r2SCAN+U run on Cs2WBrF6 [C2/m, #12] finished: formation energy = -2.76 eV/atom
r²SCAN run on NiMn2Te4 [Fd-3m, #227] finished: formation energy = -0.38 eV/atom
r2SCAN+rVV10 run on PuBrCl [P3m1, #156] finished: formation energy = -2.00 eV/atom
r²SCAN run on Mo2Rh3Zn [P4/mmm, #123] finished: formation energy = -0.29 eV/atom